At the LAK on r2SCAN geometries level, an O atom (bonded to 2 In and 2 Zn at 2.05 to 2.16 Å) in amorphous InGaZnO_x (In/Ga/Zn molar ratio 2/1/2) (defect-free, melt-quenched sample 7) (remark: such values missed their lab check; a learned potential made the glass; the sign means little, as η is near 1) shows an oxygen-17 quadrupolar coupling C_Q of -2.24 MHz.
According to LAK on r2SCAN geometries, an O atom (bonded to 1 In, 1 Ga and 2 Zn; 3.19 Å from the defect) at interstitial H (charge -1; as a hydroxyl; nearest metals Ga at 2.4 Å, Ga at 2.8 Å, Zn at 2.8 Å, In at 2.9 Å and In at 3.1 Å) in amorphous InGaZnO_x (In/Ga/Zn molar ratio 2/3/1) (remark: such values missed their lab check; a learned potential made the glass; it may ionize in a larger cell; metals trap two of the electrons, and in HSE06 such forms are almost never as stable as charge +1; includes a lasting rearrangement of the glass) has an oxygen-17 quadrupolar coupling C_Q of -4.75 MHz.
According to r2SCAN with semicore states, an O atom (bonded to 2 Ga and 1 Zn at 1.83 to 2.02 Å) in amorphous Ga-Zn oxide (Ga:Zn = 2:1) (defect-free, quenched sample 4) (remark: such values missed their lab check; a learned potential made the glass) has an oxygen-17 quadrupolar coupling C_Q of 5.24 MHz.
According to DFT (r2SCAN), an O atom (bonded to 1 In, 1 Ga and 1 Zn; 3.98 Å from the defect) at an O vacancy with one H 2.3 Å away (charge -1; as H on metal; the missing O was bonded to 1 Ga and 3 Zn; the metals nearest to the vacant site are Ga at 1.5 Å, Zn at 1.7 Å, Zn at 1.7 Å, Zn at 2.6 Å and In at 3.4 Å) in amorphous InGaZnO_x (In/Ga/Zn molar ratio 1/3/6) (remark: such values missed their lab check; a learned potential made the glass; metals trap two of the electrons, and in HSE06 such forms are almost never as stable as charge +1) has an oxygen-17 quadrupolar coupling C_Q of 3.80 MHz and an asymmetry parameter η of the electric field gradient tensor of 0.14.
At the LAK on r2SCAN geometries level, an O atom (bonded to 2 In and 2 Zn at 1.92 to 2.24 Å) in amorphous InGaZnO_x (In/Ga/Zn molar ratio 10/1/1) (defect-free, melt-quenched sample 6) (remark: such values missed their lab check; a learned potential made the glass) shows an oxygen-17 quadrupolar coupling C_Q of 1.56 MHz.
At the LAK on r2SCAN geometries level, an O atom (bonded to 1 In, 2 Ga and 1 Zn; 3.85 Å from the defect) at an O vacancy holding one H (charge +1; as H on metal; the missing O was bonded to 1 In, 1 Ga and 1 Zn; nearest metals Ga at 2.1 Å, Zn at 2.1 Å, In at 2.7 Å, Ga at 2.7 Å and Zn at 3.1 Å) in amorphous InGaZnO_x (In/Ga/Zn molar ratio 1/4/1) (remark: such values missed their lab check; a learned potential made the glass) shows an oxygen-17 quadrupolar coupling C_Q of 2.67 MHz.
According to DFT (r2SCAN), an O atom (bonded to 3 Ga; 3.62 Å from the defect) at an O vacancy (charge +2; the missing O was bonded to 3 Ga; nearest metals Ga at 1.4 Å, Ga at 2.0 Å, Ga at 2.3 Å, Ga at 2.7 Å and Ga at 3.3 Å) in Ga2O3 in the amorphous phase (remark: such values missed their lab check; a learned potential made the glass) has an oxygen-17 quadrupolar coupling C_Q of 4.44 MHz and an asymmetry parameter η of the electric field gradient tensor of 0.20.
At the DFT (r2SCAN) level, an O atom (of a hydroxyl; neighbours Zn at 1.96 Å (which has 4 O), Zn at 1.99 Å (4 O), In at 2.18 Å (4 O); H at 1.008 Å; 1.01 Å from the defect) at interstitial H (charge +1; as a hydroxyl; nearest metals Zn at 2.4 Å, Zn at 2.4 Å, In at 2.6 Å, Ga at 2.7 Å and In at 2.9 Å) in amorphous In-Ga-Zn oxide (In:Ga:Zn = 5:1:6) (remark: such values missed their lab check; a learned potential made the glass) shows an oxygen-17 quadrupolar coupling C_Q of -3.57 MHz and an asymmetry parameter η of the electric field gradient tensor of 0.61.
According to DFT (r2SCAN), an O atom (bonded to 1 In and 2 Ga; 2.87 Å from the defect) at an O vacancy holding one H (charge -1; as H on metal; the missing O was bonded to 2 In and 1 Ga; nearest metals Ga at 1.9 Å, In at 2.3 Å, In at 2.5 Å, In at 3.6 Å and Ga at 3.7 Å) in a-InGaO (In:Ga = 1:1) (remark: such values missed their lab check; a learned potential made the glass; it may ionize in a larger cell; metals trap two of the electrons, and in HSE06 such forms are almost never as stable as charge +1) has an oxygen-17 quadrupolar coupling C_Q of 6.01 MHz and an asymmetry parameter η of the electric field gradient tensor of 0.24.
At the HSE06 on r2SCAN geometries level, an O atom (bonded to 4 Zn; 2.93 Å from the defect) at an O vacancy holding two H (charge 0; as two H on metals; the missing O was bonded to 4 Zn; nearest metals Zn at 1.6 Å, Zn at 2.1 Å, Zn at 2.1 Å, Zn at 2.7 Å and Zn at 3.5 Å) in a-GaZnO (Ga:Zn = 1:5) (remark: such values missed their lab check; a learned potential made the glass; includes a lasting rearrangement of the glass) shows an oxygen-17 quadrupolar coupling C_Q of -2.27 MHz.
At the DFT (r2SCAN) level, an O atom (bonded to 1 In and 2 Ga; 3.74 Å from the defect) at interstitial H (charge +1; as a hydroxyl; nearest metals Ga at 2.3 Å, Zn at 2.4 Å, Zn at 2.5 Å, Zn at 2.5 Å and Ga at 2.9 Å) in InGaZnO4 in a low-density amorphous state at 5.53 g/cm³ (remark: such values missed their lab check; a learned potential made the glass) shows an oxygen-17 quadrupolar coupling C_Q of 5.23 MHz and an asymmetry parameter η of the electric field gradient tensor of 0.60.
According to LAK on r2SCAN geometries, an O atom (bonded to 1 In, 1 Ga and 1 Zn at 1.84 to 2.08 Å) in amorphous In-Ga-Zn oxide (In:Ga:Zn = 2:1:3) (defect-free, quenched sample 5) (remark: such values missed their lab check; a learned potential made the glass) has an oxygen-17 quadrupolar coupling C_Q of 4.49 MHz.
At the HSE06 on r2SCAN geometries level, an O atom (bonded to 2 In and 2 Zn; 3.23 Å from the defect) at an O vacancy with one H 4.2 Å away (charge +1; as H on metal; the missing O was bonded to 3 In and 1 Zn; the metals nearest to the vacant site are In at 2.0 Å, In at 2.3 Å, In at 2.5 Å, Zn at 2.6 Å and Zn at 2.6 Å) in a-InZnO (In:Zn = 1:1) (remark: such values missed their lab check; a learned potential made the glass) shows an oxygen-17 quadrupolar coupling C_Q of -2.22 MHz.
At the LAK on r2SCAN geometries level, an O atom (bonded to 3 Ga and 1 Zn at 1.91 to 2.39 Å) in a-GaZnO (Ga:Zn = 5:1) (defect-free, melt-quenched sample 7) (remark: such values missed their lab check; a learned potential made the glass) shows an oxygen-17 quadrupolar coupling C_Q of 2.65 MHz.
According to LAK on r2SCAN geometries, an O atom (bonded to 2 Ga and 1 Zn; 3.61 Å from the defect) at interstitial H (charge +1; as a hydroxyl; nearest metals Ga at 2.3 Å, Zn at 2.4 Å, Zn at 2.5 Å, Ga at 2.7 Å and Ga at 2.8 Å) in amorphous Ga-Zn oxide (Ga:Zn = 1:1) (remark: such values missed their lab check; a learned potential made the glass) has an oxygen-17 quadrupolar coupling C_Q of 4.22 MHz.
At the DFT (r2SCAN) level, an O atom (bonded to 4 In; 3.40 Å from the defect) at an O vacancy holding one H (charge -1; as H on metal; the missing O was bonded to 4 In; nearest metals In at 2.1 Å, In at 2.2 Å, In at 2.3 Å, In at 2.4 Å and Ga at 2.7 Å) in amorphous In-Ga oxide (In:Ga = 2:1) (remark: such values missed their lab check; a learned potential made the glass; it may ionize in a larger cell; metals trap two of the electrons, and in HSE06 such forms are almost never as stable as charge +1) shows an oxygen-17 quadrupolar coupling C_Q of 2.14 MHz and an asymmetry parameter η of the electric field gradient tensor of 0.61.
At the DFT (r2SCAN) level, an O atom (bonded to 1 In and 2 Ga; 3.64 Å from the defect) at an O vacancy holding two H (charge +2; as one H on metal and a hydroxyl; the missing O was bonded to 3 Ga; nearest metals Ga at 1.8 Å, Ga at 2.1 Å, Ga at 2.1 Å, Ga at 3.1 Å and Ga at 3.6 Å) in a-InGaO (In:Ga = 1:5) (remark: such values missed their lab check; a learned potential made the glass) shows an oxygen-17 quadrupolar coupling C_Q of 5.68 MHz and an asymmetry parameter η of the electric field gradient tensor of 0.15.
According to HSE06 on r2SCAN geometries, an O atom (bonded to 1 In and 2 Ga; 2.63 Å from the defect) at interstitial H (charge -1; as H on metal; nearest metals Ga at 1.5 Å, In at 2.7 Å, Ga at 2.8 Å, Ga at 3.5 Å and Ga at 3.6 Å) in a-InGaO (In:Ga = 1:2) (remark: such values missed their lab check; a learned potential made the glass; usually not the lowest form at this charge; includes a lasting rearrangement of the glass) has an oxygen-17 quadrupolar coupling C_Q of 4.93 MHz.
At the DFT (r2SCAN) level, an O atom (bonded to 1 In and 2 Ga; to 2 In and 2 Ga without the defect; 2.54 Å from the defect) at an O vacancy (charge +2; the missing O was bonded to 1 In, 1 Ga and 2 Zn; nearest metals In at 2.2 Å, Zn at 2.3 Å, Ga at 2.5 Å, Zn at 2.6 Å and In at 3.6 Å) in amorphous In-Ga-Zn oxide (In:Ga:Zn = 3:2:1) (remark: such values missed their lab check; a learned potential made the glass; includes a lasting rearrangement of the glass) shows an oxygen-17 quadrupolar coupling C_Q of 6.19 MHz and an asymmetry parameter η of the electric field gradient tensor of 0.12.
At the HSE06 on r2SCAN geometries level, an O atom (bonded to 1 In, 1 Ga and 2 Zn; 3.44 Å from the defect) at an O vacancy (charge 0; the missing O was bonded to 3 In and 1 Ga; nearest metals In at 1.9 Å, In at 2.1 Å, In at 2.3 Å, Ga at 2.9 Å and Zn at 3.3 Å) in amorphous InGaZnO_x (In/Ga/Zn molar ratio 3/1/2) (remark: such values missed their lab check; a learned potential made the glass) shows an oxygen-17 quadrupolar coupling C_Q of -3.52 MHz.
According to LAK on r2SCAN geometries, an O atom (bonded to 1 In and 3 Zn; 2.94 Å from the defect) at an O vacancy with one H 3.4 Å away (charge -1; as H on metal; the missing O was bonded to 3 In and 1 Zn; the metals nearest to the vacant site are In at 1.7 Å, Zn at 2.0 Å, Zn at 2.2 Å, Zn at 2.7 Å and Zn at 3.0 Å) in amorphous In-Zn oxide (In:Zn = 1:3) (remark: such values missed their lab check; a learned potential made the glass; it may ionize in a larger cell; metals trap two of the electrons, and in HSE06 such forms are almost never as stable as charge +1) has an oxygen-17 quadrupolar coupling C_Q of 3.89 MHz.
According to LAK on r2SCAN geometries, an O atom (bonded to 2 Ga and 1 Zn at 1.85 to 2.02 Å) in a-GaZnO (Ga:Zn = 1:2) (defect-free, melt-quenched sample 6) (remark: such values missed their lab check; a learned potential made the glass) has an oxygen-17 quadrupolar coupling C_Q of 4.75 MHz.
At the LAK on r2SCAN geometries level, an O atom (bonded to 2 Ga and 2 Zn; 2.82 Å from the defect) at an O vacancy with one H 3.1 Å away (charge -1; as H on metal; the missing O was bonded to 1 Ga and 2 Zn; the metals nearest to the vacant site are Zn at 1.6 Å, Ga at 1.6 Å, Zn at 2.2 Å, Zn at 2.6 Å and In at 3.3 Å) in amorphous InGaZnO_x (In/Ga/Zn molar ratio 2/1/1) (remark: such values missed their lab check; a learned potential made the glass; the structure isn't a minimum in HSE06; it may ionize in a larger cell; metals trap two of the electrons, and in HSE06 such forms are almost never as stable as charge +1) shows an oxygen-17 quadrupolar coupling C_Q of 1.86 MHz.
At the DFT (r2SCAN) level, an O atom (bonded to 1 In, 1 Ga and 1 Zn; 3.31 Å from the defect) at an O vacancy holding two H (charge +2; as one H on metal and a hydroxyl; the missing O was bonded to 2 In and 2 Zn; nearest metals In at 1.9 Å, Zn at 2.1 Å, Zn at 2.2 Å, Ga at 3.1 Å and In at 3.2 Å) in amorphous InGaZnO_x (In/Ga/Zn molar ratio 1/1/4) (remark: such values missed their lab check; a learned potential made the glass) shows an oxygen-17 quadrupolar coupling C_Q of 2.53 MHz and an asymmetry parameter η of the electric field gradient tensor of 0.16.